DFT results

Compound & Symmetry & System & Method & Remark & Result \\
\hline
amorphous In-Ga oxide (In:Ga = 1:5) & - & O atom (neighbours Ga at 1.87 Å (which has 4 O), Ga at 1.87 Å (4 O), Ga at 1.92 Å (3 O); 3.24 Å from the defect) at an O vacancy (charge +1; the missing O was bonded to 3 Ga; nearest metals Ga at 1.7 Å, Ga at 2.7 Å, Ga at 2.7 Å, Ga at 3.2 Å and Ga at 3.3 Å) & HSE06 on r2SCAN geometries & not checked against measurements; a learned potential made the glass; this form is never the stable one in HSE06 & contact hyperfine parameter for O-17 -69.6 MHz; ¹⁷O hyperfine coupling A$_{xx}$ (smallest-magnitude principal value) -61.2 MHz; intermediate-magnitude principal value of the ¹⁷O hyperfine tensor -61.3 MHz; ¹⁷O hyperfine tensor eigenvalue of greatest magnitude -86.2 MHz \\
polar orthorhombic (Pca21) ZrO2 with Sn on 6.25% of the cation sites and uncompensated vacancies on 1.56% of the O sites & - & stress-free, one quasi-random Zr30Sn2O63 cell, single domain, axis 1 the long one and 3 along the polarization as counted from fluorite & r²SCAN & not checked against measurements & piezoelectric charge constant d33 -1.7 pm/V; piezoelectric charge constant d31 -6.0 pm/V; piezoelectric charge constant d32 -3.5 pm/V; piezoelectric charge constant d15 -5.7 pm/V; piezoelectric charge constant d24 8.3 pm/V; effective d33,f of a film clamped by its substrate, along c -4.19 pm/V \\
Ni diffusion within the Σ5 symmetric tilt grain boundary with (210) boundary plane and [001] tilt axis in fcc Al & - & - & RPBE & the same calculation in r2SCAN missed its lab check & Ni–V pair migration energy along [001] (Al sites) 0.79 eV; Ni–V pair migration energy along [1$\bar{2}$0] (Al sites) 0.93 eV; energy barrier for Ni interstitial or interstitialcy migration along [001] 0.95 eV; energy barrier for Ni interstitial or interstitialcy migration along [1$\bar{2}$0] 1.04 eV \\
amorphous Si3N4 with 4.3 NH2 and 4.3 NH per nm² & - & MoCl5 adsorbed on a full inhibitor layer of benzotriazole (bound by benzotriazole + NH2* → C6H4N3* + NH3; 3.4 per nm²), 1.16 nm² cell & transition-state theory on HSE06-D3(BJ)//r2SCAN+rVV10 & not checked against measurements; one patch of a glass that a learned potential made; the slab has a lower form; with estimated vibrations & Arrhenius activation energy of molecular desorption at 400 °C 0.69 eV; common logarithm of k$_{des}$ in s⁻¹ for the molecularly adsorbed species leaving intact at 250 °C 9.9; common logarithm of k$_{des}$ in s⁻¹ for the molecularly adsorbed species leaving intact at 400 °C 11.4; common logarithm of k$_{des}$ in s⁻¹ for the molecularly adsorbed species leaving intact at 550 °C 12.3 \\
Zn(C$_{2}$H$_{5}$)(acac)* → Zn(C$_{2}$H$_{5}$)* + acac* on Ni(111) & - & acac: acetylacetonate & optB88-vdW//rev-vdW-DF2 & this method puts whole depositions too far uphill & ΔE of reaction with adsorbates at infinite separation -0.10 eV \\
one Ni atom on free-standing pristine monolayer 1T-HfS2 & - & - & RPBE on r2SCAN+rVV10 geometries & not checked against measurements & through-plane migration barrier across the sheet from the landing site 2.50 eV \\
surface reaction Ta(CH$_{3}$)$_{3}$Cl$_{2}$* + SiI$_{3}$* ⟶ Ta(CH$_{3}$)$_{3}$Cl* + SiClI$_{3}$* on the Si-terminated TaSi$_{2}$(10$\bar{1}$2) slab & - & - & optB88-vdW//rev-vdW-DF2 & the same calculation in rev-vdW-DF2 missed its lab check & reaction barrier referenced to the separately adsorbed reactants 1.88 eV \\
layered hexagonal (held flat) Al0.67Sc0.33N with Gd on 2.08% of the cation sites & - & stress-free, one quasi-random Al31Sc16GdN48 cell & HSE06 on r2SCAN+rVV10 geometries & not checked against measurements & ΔE vs. wurtzite (B4) 81.4 meV per formula unit \\
reduced-density amorphous InGaZnO$_{4}$ (ρ = 5.24 g cm⁻³) & - & Ga atom (bonded to 4 O; 3.09 Å from the defect) at an O vacancy (charge +2; the missing O was bonded to 1 In and 2 Zn; nearest metals Zn at 2.2 Å, In at 2.4 Å, Zn at 3.0 Å, Ga at 3.1 Å and Ga at 3.2 Å) & HSE06 on r2SCAN geometries & such values missed their lab check; a learned potential made the glass & ⁷¹Ga quadrupole coupling constant (C_Q) 17.1 MHz \\
pair of neutral Si and Ba atoms in vacuum & - & lowest electronic state found, unrestricted calculation & scalar-relativistic CCSD(T) & unlike r2SCAN's & N↑ − N↓ at 0.6 Å separation 4; N↑ − N↓ at 2.4 Å separation 0.00 \\
OH adsorbed on Si-terminated CoSi2(111) precovered with 5.4 SiCl per nm² & - & 1.12 nm² cell & rev-vdW-DF2 & - & minimum bond length from adsorbed-species oxygen to surface silicon 1.67 angstrom; intra-adsorbate O–H bond length 0.97 angstrom \\
4H-SiC & P63mc & F on C's site, 4H polytype, hexagonal (h) C site, charge +1, F relaxed off the site, no free-carrier scattering, averaged over directions & r2SCAN + T-matrix and Boltzmann transport & this method missed its lab check on dopants that give free carriers; the defect's scattering is probably a little low & number density of defects degrading the 300 K lattice thermal conductivity by 10% 2.3e+18 cm⁻³; number density of defects degrading the 300 K lattice thermal conductivity by 50% 4.5e+19 cm⁻³ \\
scandium-doped ZrO$_{2}$, antipolar orthorhombic phase (Pbca), 6.25% of cation sites doped, 1.56% of oxygen sites vacant as compensation & - & polar-phase (001) in-plane lattice, ε$_{∥}$ = +2%, this phase in its lowest-energy epitaxial orientation, single quasirandom Zr$_{30}$Sc$_{2}$O$_{63}$ supercell & r²SCAN & not checked against measurements & shortest pseudocubic lattice parameter 4.970 angstrom; length of the middle pseudocubic axis 5.172 angstrom; maximum pseudocubic lattice parameter 5.382 angstrom \\
antiparallel bilayer of GaS with its upper layer shifted 1/6 of the cell's long diagonal from AbbA AccA stacking & - & sites lettered from the bottom, anions in capitals, AbbA BaaB is at 1/3 & r2SCAN+rVV10 & not checked against measurements & energy relative to AbbA BaaB stacking 39.49 meV per unit cell; vdW gap d$_{vdW}$ (atomic plane to atomic plane) 3.542 angstrom \\
amorphous multicomponent oxide with In, Ga and Zn cations in a mole ratio of 2:1:3 & - & Zn atom (neighbours O at 1.89, 1.95, 2.05 and 2.13 Å; nearest metal Ga at 2.75 Å; 2.56 Å from the defect) at interstitial H (charge 0; as H on metal; nearest metals Zn at 1.8 Å, Zn at 1.9 Å, Zn at 2.6 Å, Ga at 2.6 Å and Zn at 3.0 Å) & LAK on r2SCAN geometries & a learned potential made the glass; the structure isn't a minimum in HSE06; this form is never the stable one in HSE06 & s-projected atomic spin population (PAW sphere) -0.002 electrons; p-orbital spin population in the atom's PAW sphere -0.003 electrons; on-site d spin population (PAW sphere) 0.000 electrons \\
bare Ru(0001) & - & H2O adsorbed on a full inhibitor layer of butanal (bound by butanal → C4H7O* + ½ H2; 3.8 per nm²), 1.57 nm² cell & rev-vdW-DF2//r2SCAN+rVV10 & r2SCAN+rVV10 missed its lab check on layers' densities and losses; includes a rearrangement of the surface & adsorption energy for molecular (undissociated) adsorption, negative if favorable -0.36 eV \\
pristine GaN (10$\bar{1}$0) facet & - & C atom (bonded to 2 H, O and C) of intact adsorbed EtOH, adsorbed at a surface density of 1.01 × 10¹⁴ per cm² & r2SCAN on r2SCAN+rVV10 geometries & at best metastable, as a reacted form is lower & ground-state q$_{Bader}$(C) 0.52 e; Bader charge on C in the core-hole state, including the charge of the hole -0.59 e; core-hole-induced increase in the adsorbate's Bader electron count (overestimates CT) 0.18 \\
interface between Ti-terminated rocksalt TiN(111) and fcc Ir(111) & - & layers listed bottom to top, 13:16 commensurate supercell, up to 0.4% strain, close-packed directions misaligned by 14° between successive crystals & r²SCAN & an idealized interface & net Bader charge per unit area on the bottom TiN layer 8.3 e/nm²; Bader charge transfer per unit area, top Ir (positive when this Ir donates electrons) -8.3 e/nm² \\
interstitial O near the interface of amorphous HfO2 on amorphous InGaZnO4 & - & 3.9 Å into the amorphous HfO2 from interface 1, bonded to 3 Hf + 1 O at charge +2, bonded to 3 Hf at charge -2, Fermi level at the VBM of amorphous InGaZnO4, against O2 molecules & r²SCAN & one site in one model; not checked against measurements & defect formation energy in charge state +1 -0.66 eV \\
C vacancy near the interface of SiO$_{2}$ on the (0001) and (000-1) faces of 4H-SiC & - & 3.1 Å inside 4H-SiC from interface 2, where its C face (000$\bar{1}$) meets SiO$_{2}$, site bonded to 4 Si & HISS & one site in one model; the carrier is trapped on other atoms nearby; the same calculation in HSE06 missed its lab check & (+1/0) charge transition level above the VBM of 4H-SiC 1.82 eV; (0/-1) charge transition level above the VBM of 4H-SiC 2.96 eV \\
amorphous In-Ga-Zn oxide (In:Ga:Zn = 1:3:2) & - & Ga atom (neighbours O at 1.85, 1.88, 1.89, 2.07 and 2.10 Å; nearest metal Ga at 3.08 Å; 4.73 Å from the defect) at an O vacancy (charge +1; the missing O was bonded to 1 In and 2 Ga; nearest metals Ga at 1.8 Å, Ga at 1.9 Å, In at 2.7 Å, Zn at 3.4 Å and In at 3.5 Å) & r²SCAN & not checked against measurements; a learned potential made the glass; this method's Ga and In couplings were 30 to 70% too small in two measured radicals; the isotropic part lacks core polarization; this form is never the stable one in HSE06 & ⁶⁹Ga isotropic hyperfine coupling constant 59.6 MHz; smallest-magnitude principal value of the ⁶⁹Ga hyperfine tensor 55.1 MHz; intermediate-magnitude principal value of the ⁶⁹Ga hyperfine tensor 55.7 MHz; largest-magnitude principal value of the ⁶⁹Ga hyperfine tensor 68.0 MHz \\
interstitial O in amorphous In-Ga-Zn oxide (In:Ga:Zn = 3:2:1) & - & at a site where it rests at charge 0 as a peroxide ion, with O bonded to In at 2.13 Å, In at 2.27 Å, and O bonded to In at 2.23 Å, In at 2.25 Å, In at 2.34 Å & HSE06 (relaxed in HSE06) & a learned potential made the glass; not checked against measurements, and a related check on crystals missed; one site in one model & effective correlation energy U_eff -0.65 eV \\
Cl-terminated Si(001)-(2×1) except at the reaction site & - & reaction Cl* + H* → HCl(g) (recombinative desorption) at the two atoms of one dimer (Ge-Cl and Ge-H), 2.36 nm² simulation cell & ωB97M-V//r2SCAN+rVV10 & not checked against measurements & reaction energy including product desorption 2.17 eV; reaction energy to the adsorbed products, before desorption 1.65 eV; desorption energy of the gas-phase product 0.52 eV \\
the gas-phase dissociative electron attachment e⁻ + GeCl2(NEt2) → GeCl2⁻ + NEt2 & - & - & ωB97M-V//ωB97X-D3(BJ) & not checked against measurements & thermochemical threshold at 0 K -0.29 eV \\
Co single atom on pristine 1H-phase TaS$_{2}$ monolayer, free-standing & - & - & r2SCAN+rVV10 on rev-vdW-DF2 geometries & this method missed its lab check; noisy, as this method makes the sheet falsely magnetic & adsorption energy at the most stable site, relative to the isolated atom (positive = bound) 3.80 eV; energy of the transition state for crossing the sheet, with the free atom as zero -1.34 eV \\
pristine Cu(111) & - & RuO4 adsorbed on a full inhibitor layer of benzotriazole (bound by benzotriazole → C6H4N3* + ½ H2; 4.7 per nm²), 1.48 nm² periodic slab model & r2SCAN+rVV10 & it binds more strongly between the inhibitors; the adsorbed precursor is ionized, so this holds only at about one per cell & smallest separation between an O atom of the molecule and an H atom of an inhibitor 2.41 angstrom; vertical distance of the precursor's Ru above the undisturbed layer's highest heavy atom 2.4 angstrom; net Bader charge on the adsorbed molecule -0.45 e \\
amorphous multicomponent oxide with In, Ga and Zn cations in a mole ratio of 2:2:1 & - & O atom (of a hydroxyl; neighbours Zn at 1.99 Å (which has 4 O), In at 2.26 Å (6 O), In at 2.47 Å (4 O); H at 0.969 Å; 0.97 Å from the defect) at interstitial H (charge -1; as a hydroxyl; nearest metals Zn at 2.2 Å, In at 2.5 Å, In at 2.6 Å, Ga at 2.7 Å and Zn at 2.7 Å) & r²SCAN & such values missed their lab check; a learned potential made the glass; metals trap two of the electrons, and in HSE06 such forms are almost never as stable as charge +1; includes a lasting rearrangement of the glass & ¹⁷O QCC (C_Q) -6.25 MHz; η (EFG) 0.54 \\
AlN (aluminium nitride) & - & nearest-neighbor Y$_\text{Al}$–v$_\text{Al}$ pair, total spin moment of 3 μB in the 0 charge state and 2 μB in the -1 charge state & HISS & the spin is unsure; such values missed their lab check & PL FWHM (0 K, electron capture, initial charge 0) 0.49 eV; emission linewidth at 0 K for hole capture by the -1 charge state 0.53 eV \\
CH$_{3}$ adsorbed on the Al-terminated RuAl(100) surface pre-covered by 16.7 O nm⁻² & - & periodic surface cell of 1.07 square nanometres & rev-vdW-DF2 & this method missed its lab check on clean surfaces; the surface itself rearranges; the layer rearranges into a lower form than its reference; an adsorbed state may be short-lived; the layer has a lower arrangement that the search missed & energy of adsorption (negative = exothermic) -0.67 eV; adsorption energy penalty vs. the clean surface (positive = weaker binding) 1.69 eV \\
alpha-quartz SiO2 & P3221 & F on O's site next to Hf on Si's site, charge +1 & r²SCAN & such values missed their lab check & defect-induced change in the 1s binding energy of one oxygen atom 1.8 Å from the center of the defect (initial-state model, relative to the perfect crystal) 0.44 eV; initial-state O 1s BE shift vs. pristine bulk (one atom at 1.9 Å from the defect center, lower-valued of 2 distinct environments there) 0.53 eV; initial-state chemical shift of the oxygen 1s binding energy, referenced to the perfect lattice, for the atom with the higher value of 2 distinct kinds lying 1.9 Å from the centre of the defect 0.60 eV; defect-induced change in the 2p binding energy of one silicon atom 3.0 Å from the center of the defect (initial-state model, relative to the perfect crystal) 0.76 eV; defect-induced change in the 2p binding energy of one silicon atom 3.2 Å from the center of the defect (initial-state model, relative to the perfect crystal) 0.68 eV; defect-induced change in the 2p binding energy of one silicon atom 3.3 Å from the center of the defect (initial-state model, relative to the perfect crystal) 0.54 eV \\
wurtzite AlN alloyed with In and La at 12.5% and 12.5% of the cation sites, respectively & - & fully relaxed, single Al$_{36}$In$_{6}$La$_{6}$N$_{48}$ SQS & DFT-LDA & the same calculation in r2SCAN+rVV10 missed its lab check & ε$_{∞}$,⊥ 5.64; high-frequency relative permittivity ε$_{∞}$ along c 5.81 \\
gas-phase ion-pair formation e⁻ + W(CO)(NH3) → W(NH3)⁻ (as loosely held pieces) + CO⁺ + e⁻ & - & - & r2SCAN-D4//ωB97X-D3(BJ) & not checked against measurements & thermochemical threshold at 0 K 15.44 eV \\